transition-state theory on rev-vdW-DF2//r²SCAN+rVV10 (no better than guessing on published processes) gives the initial uptake of (1-ethyl-1,4-cyclohexadiene)(ethylbenzene)ruthenium after the inhibitor acetylacetone (enol) (100 Pa; a full layer wherever it stays) on bare Ru(0001) versus methylated amorphous SiO2 (a model of SiOCH), with 2.8 Si-CH3 and 1.4 OH per nm² (precursor at 10 Pa) (remark: this method missed its lab check on sticking probabilities; first steps on ideal surfaces, not a film's selectivity; one patch of a glass that a learned potential made; the limits are for a further step that takes 1 s or no time; the slab may have a lower form; this approach missed its lab check on selectivity; uptake on Ru(0001) is rough; uptake on SiOCH may be too low) a lower bound on the uptake rate on Ru(0001) relative to that on SiOCH at 150 °C, as log10 of -13.2, a lower bound on the uptake rate on Ru(0001) relative to that on SiOCH at 250 °C, as log10 of -10.2, a lower bound on the uptake rate on Ru(0001) relative to that on SiOCH at 350 °C, as log10 of -8.2, an upper limit of log10 of the uptake rate on Ru(0001) over that on SiOCH at 150 °C of -10.6, an upper limit of log10 of the uptake rate on Ru(0001) over that on SiOCH at 250 °C of -5.6 and an upper limit of log10 of the uptake rate on Ru(0001) over that on SiOCH at 350 °C of -2.8.